DFT results

Experimentally, CsH (Fm-3m) has a band gap of 4.4 eV (at zero pressure). Within revPBE, rock-salt CsH in Fm-3m is found to have a calculated direct gap Eg^dir of 2.65 eV.

SbSeI in Pnma was studied in SCAN, where its calculated direct gap Eg^dir equals 1.58 eV.

Within QSGW, marcasite-type OsAs2 (at the r2SCAN geometry) is found to have a calculated direct gap Eg^dir of 1.41 eV.

Measurements on Gd4GaSbS9 (Aea2) find a band gap of 2.41 eV (orthorhombic). orthorhombic Gd4GaSbS9 in Aea2 (at the r2SCAN geometry) was studied in r2SCAN0, where its calculated direct gap Eg^dir equals 4.09 eV.